Simulation summary

crystal; space group; system; functional; remark; result
CH3CH* → CH3* + CH* step on the Al-terminated (110) facet of γ-TiAl; -; -; RPBE//rev-vdW-DF2; not checked against measurements; reaction energy (each species adsorbed separately) -0.16 eV
reaction Ir(EtCp)(cod)* → Ir(cod)* + (EtCp)* on Ir(211); -; cod: 1,5-cyclooctadiene; r2SCAN+rVV10//rev-vdW-DF2; the same calculation in rev-vdW-DF2 missed its lab check; "activation barrier from the adsorbed reactant 0.57 eV; energy of the transition state relative to the gas-phase reactant -4.58 eV"
the reaction CH3C(O)NCH2* + O* → CH3C(O)NCH* + OH* on Rh(111); -; -; optB88-vdW//rev-vdW-DF2; the same calculation in rev-vdW-DF2 missed its lab check; activation barrier from the separately adsorbed reactants 1.54 eV
CoSi2(111) without adsorbates, its outer trilayer consisting of one Co plane between two Si planes; -; C atom (bonded to 3 H and C) of intact adsorbed EtOH, coverage 0.91 per nm²; r2SCAN ΔSCF on r2SCAN+rVV10 geometries; not checked against measurements; initial-state part of the C 1s shift (relative to C bonded to 3 H and C in gaseous EtOH, after adding the adsorbate-free surface's work function) 1.94 eV
SiH2Cl2/monolayer MoS2, freestanding; -; coverage 0.72 per nm², intact; ωB97M-V//r2SCAN+rVV10; not checked against measurements; adsorption energy (negative if bound) -0.40 eV
a-In-Ga-O (cation ratio In:Ga = 1:5); -; "O atom (bonded to 3 Ga; 3.26 Å from the defect) at an O vacancy holding one H (charge +1; as H on metal; the missing O was bonded to 3 Ga; nearest metals Ga at 1.8 Å, Ga at 1.8 Å, Ga at 2.2 Å, Ga at 3.5 Å and Ga at 3.9 Å)"; HSE06 on r2SCAN geometries; "such values missed their lab check; a learned potential made the glass"; quadrupole coupling C_Q of ¹⁷O -4.74 MHz
adlayer of TaCp on N-terminated ε-TaN(10-11); -; 1.96 nm² cell; rev-vdW-DF2; -; "work function (2.0 per nm²) 3.54 eV; mean Bader charge per adsorbate (2.0 per nm²) 0.66 e; work function (2.6 per nm²) 3.62 eV; mean Bader charge per adsorbate (2.6 per nm²) 0.65 e; work function (3.1 per nm²) 3.67 eV; mean Bader charge per adsorbate (3.1 per nm²) 0.65 e"
gaseous Ta(SH)3; -; name: tris(sulfanyl)tantalum; r2SCAN-D4//ωB97X-D3(BJ); "a ground state's spin is unsure; the neutral has a lower form"; electronic energy of the triplet relative to the singlet -0.08 eV
bare β-Ga2O3 (010) surface; -; "Cl atom (in Cl3Hf; bonded to Hf) of the adsorbed product of the step HfCl4 → HfCl3* + Cl*, coverage 0.73 per nm²"; r2SCAN ΔSCF on r2SCAN+rVV10 geometries; "its lab check passed, but had no case like this; the surface is metastable, as it has a lower form; the product may have lower forms"; core-level Cl 2p3/2 binding energy (from the vacuum level of the adsorbate-free surface, calibrated to one measured line) 205.21 eV
gas-phase dissociative ionization e⁻ + SbH2Me → SbHMe + H⁺ + 2 e⁻; -; -; r2SCAN-D4//ωB97X-D3(BJ); not checked against measurements; thermochemical threshold energy at 0 K 16.33 eV
interstitial H in amorphous InGaZnO4 of low density (5.53 g/cm³); -; 168-atom sample no. 1, Fermi level at the conduction band minimum, against ½H2; HSE06 (relaxed in HSE06); "a learned potential made the glass; the activation energy is too high, to judge by measurements; the highest saddle's energy is only estimated"; lowest formation energy plus long-range migration barrier (charge +1) 0.42 eV
metathesis reaction ScCl3 + AlI3 → ScCl2I + AlClI2 in the gas phase; -; -; collision-limit rate theory on ωB97M-V//ωB97X-D3(BJ); "not checked against measurements; no saddle was found, and the real rate may be far lower; one step's saddle wasn't found in DFT; the pair may be trapped as a complex"; "log10 of an upper bound on the reaction probability per collision (100 °C, high-pressure limit) -0.1; log10 of an upper bound on the reaction probability per collision (200 °C, high-pressure limit) -0.1; log10 of an upper bound on the reaction probability per collision (300 °C, high-pressure limit) -0.1; log10 of an upper bound on the reaction probability per collision (400 °C, high-pressure limit) -0.1"
the gas-phase reaction Ta(OMe)5 + H2S → Ta(OMe)4(SH) + MeOH; -; -; transition-state theory on PBE0-D3(BJ); "not checked against measurements; the saddle lies below the separated products; the barrier from the reactants' complex may be much higher"; "log10 of the rate per molecule in s⁻¹ under 100 Pa of the co-reactant (200 °C) 1.9; log10 of the rate per molecule in s⁻¹ under 100 Pa of the co-reactant (300 °C) 1.9; log10 of the rate per molecule in s⁻¹ under 100 Pa of the co-reactant (400 °C) 1.9"
gaseous Sn(SiCl3)Cl3; -; name: trichloro(trichlorosilyl)tin; B2GP-PLYP-D3(BJ)//ωB97X-D3(BJ); not checked against measurements; "vertical ionization energy 10.54 eV; adiabatic ionization energy 9.87 eV; vertical electron affinity 0.91 eV; adiabatic electron affinity 2.30 eV; anion vertical detachment energy 3.57 eV"
tetragonal TiAl3; I4/mmm, #139; O_i, most stable site, O taken from H2O with release of H2; PBEsol on rescaled r2SCAN geometries; not checked against measurements; "solution energy (without zero-point energy) 0.32 eV; solution energy (with zero-point energy from r2SCAN) 0.09 eV"
clean (100)-oriented TiN surface; -; "reaction Si(nPr)(OMe)3 → C6H15O3Si* + H* (by C-H scission, with the H going to the surface's N; Si(nPr)(OMe)3 = trimethoxy(propyl)silane), 1.16 nm² cell"; r2SCAN+rVV10; not checked against measurements; reaction energy (from the separated reactants to the adsorbed products) -1.08 eV
ZrO2 in non-crystalline form; -; one He atom, at one cell's bottleneck, in a ring of 3 Zr and 3 O atoms, centred 1.29 Å from the nearest atom of the undisturbed glass, closest contact He to O 1.98 Å; r2SCAN on r2SCAN+rVV10 geometries; "not checked against measurements; a learned potential made the glass; bonds of the glass change"; "barrier to permeation (highest point of the easiest path through the glass, relative to the free gas) 2.32 eV; barrier to diffusion (highest point of the easiest path through the glass, relative to the lowest site) 2.09 eV"
gaseous Ga(Me-amd); -; name: (N,N'-dimethylacetamidinato)gallium; ωB97X-D3(BJ); -; "Hirshfeld charge on the Ga atom 0.18 e; Hirshfeld charge on the N,N'-dimethylacetamidinato ligand -0.18 e"
bare Mo(110) surface; -; ordered monolayer of the sulfonic acid C4H10O3S (R-SO3H → RSO3* + ½ H2, R = butyl), 4.09 molecules per nm², 2 per cell; rev-vdW-DF2; -; "number of gauche bonds in the tails 0 per cell; mean number of bonds to the surface 3 per molecule; mean bond length from the molecule's O to the surface's Mo 2.26 Å"
a-Si3N4 with an areal density of 4.3 per nm² for NH2 and 4.3 per nm² for NH; -; "bis(ethylcyclopentadienyl)ruthenium adsorbed on a full inhibitor layer of butanoic acid (bound by nPrCOOH + NH2* → C4H7O2* + NH3; 4.3 per nm²), 1.16 nm² cell"; transition-state theory on HSE06-D3(BJ)//r2SCAN+rVV10; "not checked against measurements; one patch of a glass that a learned potential made; the slab has a lower form; with estimated vibrations"; "Arrhenius activation energy of molecular desorption (250 °C) 0.70 eV; log10 of the rate constant of molecular desorption in s⁻¹ (150 °C) 9.9; log10 of the rate constant of molecular desorption in s⁻¹ (250 °C) 11.5; log10 of the rate constant of molecular desorption in s⁻¹ (350 °C) 12.6"
4H-SiC; P63mc; interstitial Rh, net spin 2 μB at charge +1 and 1 μB at charge 0, in a metastable form at charge +1; DFT (r2SCAN); "a lower electronic state was found; such values missed their lab check"; "relaxation energy (charge +1, from the geometry of charge 0) 0.37 eV; Huang Rhys factor (charge +1, from the geometry of charge 0) 13; effective phonon energy (charge +1, along the +1/0 configuration coordinate) 23 meV; relaxation energy (charge 0, from the geometry of charge +1) 0.60 eV; Huang Rhys factor (charge 0, from the geometry of charge +1) 13; effective phonon energy (charge 0, along the +1/0 configuration coordinate) 41 meV"
Au (fcc) sigma-7 (321)[-111] symmetric tilt grain boundary with Pb solute; -; most stable site, one solute atom per 0.95 nm²; DFT (r2SCAN); -; "shortest Pb-Au distance from the solute 2.88 Å; Bader charge of the Pb solute 0.78 e; Voronoi volume of the Pb solute 21.2 Å³"
amorphous 2:1:1 indium-gallium-zinc oxide; -; "Zn atom (bonded to 4 O; 3.91 Å from the defect) at an O vacancy holding two H (charge +2; as one H on metal and a hydroxyl; the missing O was bonded to 2 In and 2 Zn; nearest metals Zn at 1.9 Å, In at 2.2 Å, In at 2.2 Å, Zn at 2.6 Å and Zn at 3.5 Å)"; DFT (r2SCAN); "not checked against measurements; a learned potential made the glass; without the cell's charged background, about 0.2 eV higher per unit of positive charge; with the core hole its sign may differ"; "initial-state Zn 1s binding-energy shift (relative to its element's mean in the defect-free film) 0.22 eV; initial-state Zn 1s binding-energy shift (relative to the same atom without the defect) 0.19 eV"
wurtzite ZnO with 16.7% Mg on the cation sublattice; -; stress-free, one quasi-random Zn40Mg8O48 cell; DFT-PBEsol; not checked against measurements; "static permittivity perpendicular to c (at fixed strain) 8.84; static permittivity along c (at fixed strain) 9.79"